Computed values

DFT-PBEsol gives CoNb₂Ti (Imm2, orthorhombic) a net moment of 0.12 μB/atom.
WC predicts that manganese diphosphide (P6/mmm, hexagonal) (remark: not the ground state) has a net moment of 0.00 μB/atom.
AM05 predicts that ZnAuTi (P4mm, tetragonal) has a net moment of 0.00 μB/atom.
DFT-r2SCAN gives VRb₂I₃F (Immm, orthorhombic) a net moment of 0.43 μB/atom.
DFT (LDA) predicts that La2InFeO6 (R-3) (on the lattice of La2GaFeO6) has a net moment of 0.50 μB/atom.
DFT-PBEsol gives CuMgF₄ (P2₁/c, monoclinic) a net moment of 0.17 μB/atom.
r2SCAN+SOC gives CuF3 (C2/m) a net moment of 0.50 μB/atom.
AM05 predicts that ScCrCu₂O₄ (P2/m, monoclinic) (constrained to the Cu₂CrGaO₄ lattice) has a net moment of 0.00 μB/atom.
PBEsol+SOC predicts that Bi₂CuRuO₆ (R3, rhombohedral) (at 4 GPa) (remark: not the ground state; doubtful: the run may have ended in a false, metastable or unconverged electronic or spin state) has a net moment of 0.00 μB/atom.
WC gives Mn₂DySi₂ (I4/mmm, tetragonal) a net moment of 0.97 μB/atom. Experimentally, Mn2DySi2 (I4/mmm) has a saturation moment per atom of 1.31 μB (ThCr2Si2 type, powder, 4.2 K, at 20 kOe, Faraday method).
HISS gives FeNb₅ (P4/mmm, tetragonal) (+1.6% (001) biaxial strain) a net moment of 0.03 μB/atom.
DFT-PBEsol gives ScNiF6 (R-3) (at 3 GPa) a net moment of 0.12 μB/atom.